First-principles data

We ran rev-vdW-DF2 on POF3 adsorbed on Ir(111) precovered with 2.9 PF3 per nm² (1.03 nm² cell) and found that its d_min(O–Ir), adsorbate O to surface Ir is 2.13 angstrom, its d_min(P–Ir), adsorbate P to surface Ir is 2.30 angstrom, its r(O–P) within the adsorbate is 1.80 angstrom and its maximum P–F bond distance in the adsorbate is 1.64 angstrom.